RuPdGa2 (space group Fm-3m), neutral Ga-on-Ru antisite, 32-atom cell, from the pure elements
functional: PBEsol
defect formation energy: 1.4 eV

CsCl-type RuV, lithium substitutional on vanadium (Li_V), substitution level 1/16
functional: SevenNet-0 (machine-learned potential)
substitution energy: -0.2 eV

ZrSe2 (space group P63mc), Te substituting for Se (site 2 of 2), 1 in 16
functional: r2SCAN+D3(BJ)
calculated widest gap near the Fermi level: 0.545 eV
calculated gap between filled and empty levels: 0.545 eV
measured: undoped ZrSe2 (P-3m1): optical gap = 1.2 eV (nominal composition, actually Se-deficient, optical measurements)

Zr4Pd4Cu4Ga2AlIn (space group I-42m)
functional: PBEsol
density of states within about 0.4 eV of the Fermi level: 0.412 states/eV per atom
energy of mixing from Zr2Pd2Cu2GaAl and Zr2Pd2Cu2GaIn in the P-4m2 structure: -7.109 meV/atom

ordered Sn0.5Ge0.5Te(100) surface (space group Fdd2), film thickness 19.4 Å
functional: OFR2
ionization energy: 4.5 eV

LiNi2Si(110) surface (space group Fm-3m), film thickness 3.9 Å
functional: HSE06
work function: 3.8 eV

BiLuO4(010) surface (space group C2/c), film thickness 5.5 Å
functional: HSEsol+SOC
electron affinity: 5.4 eV

Ge8SiSn3 (space group P3m1), arsenic substitutional on silicon (AsSi), substitution level 1/4
functional: PBEsol+D3(BJ)
remark: doubtful: the moment doesn't fit the electron count, so bands are partly filled on this k-mesh
net spin moment of the cell: 0.723 μB
largest spin moment on one atom: 0.044 μB

O6Ta2V (space group P4_2/mnm), lithium substitutional on vanadium (Li_V), substitution level 1/4
functional: HSE06
remark: not the ground state
net spin moment of the cell: 8 μB
largest spin moment on one atom: 2.334 μB

In4AsSb3 (space group Pmm2), neutral H interstitial, 32-atom cell
functional: r2SCAN
largest shift of a host atom: 0.481 Å

Mo4S5Se2Te (space group P3m1)
functional: PBE0
calculated widest gap near the Fermi level: 0.764 eV
calculated gap between filled and empty levels: 0.764 eV

cubic CdS (space group F-43m), strontium substitutional on cadmium (SrCd), substitution level 1/16
functional: HSE06
remark: doubtful: it includes the strain energy of another functional's geometry
substitution energy: -2.3 eV